Simulation summary

With r2SCAN+rVV10, we obtain for palladium platinum telluride (PdPtTe2) [R3m] a calculated VBM–CBM gap of 0.0 eV. Calculations on iridium vanadium oxide (IrVO4) [I41md] with DFT-HSE06 yield a calculated VBM–CBM gap of 0.7 eV. Calculations on PbSe2 (lead diselenide) [I4/mcm] with DFT-HSE06 yield a calculated VBM–CBM gap of 0.1 eV. Calculations on Tl2CuPS4 [C2] with DFT-HSE06 yield a calculated VBM–CBM gap of 2.3 eV. With r2SCAN+U, we obtain for BaGa2O4 (barium gallate) [Ama2] a calculated VBM–CBM gap of 3.7 eV. Calculations on lead lutetium copper selenide (PbLuCuSe3) [Cmcm] with DFT-HSE06 yield a calculated VBM–CBM gap of 1.9 eV. Calculations on Cs2NaI [R-3m] with DFT-HSE06 yield a calculated VBM–CBM gap of 0.0 eV. Calculations on ilmenite sodium bismuthate [R-3] with an optimally tuned hybrid with spin-orbit coupling yield a calculated VBM–CBM gap of 3.2 eV. In the lab, it shows a band gap of 2.53 eV. With DFT-HSE06, we obtain for HgI2 (mercuric iodide) [R-3m] a calculated VBM–CBM gap of 2.5 eV. Experimentally, HgI2 (tetragonal, P42/nmc) has a band gap of 2.13 eV (298 K). Calculations on orthorhombic neodymium orthoferrite with DFT-HSE06 (remark: 4f levels left out) yield a calculated VBM–CBM gap of 3.6 eV. Measurements on it find an optical gap of 2.06 eV (orthorhombic). With r2SCAN+U+rVV10, we obtain for BaFe2O4 (barium monoferrite) [Ama2] a calculated VBM–CBM gap of 3.5 eV. Calculations on B2SO6 [Fdd2] with PBE0 yield a calculated VBM–CBM gap of 9.7 eV.